{"compound": "HfSnO4", "space_group": "Cmmm", "method": "GLLB-SC", "theoretical excess of the least direct gap over the band gap in GLLB-SC [eV]": 0.00}
{"compound": "Cs2SiS3", "space_group": "C2/m", "method": "GLLB-SC", "theoretical excess of the least direct gap over the band gap in GLLB-SC [eV]": 0.04}